Calculated properties

N-type conduction in indium monosulfide (P-6m2, no. 187) was studied in r2SCAN + SOC, where its Seebeck coefficient at room temperature and a carrier concentration of 1e+18 cm⁻³ equals -278 uV/K, its Seebeck coefficient at room temperature and a carrier concentration of 1e+19 cm⁻³ equals -110 uV/K and its Seebeck coefficient at room temperature and a carrier concentration of 1e+20 cm⁻³ equals -31 uV/K.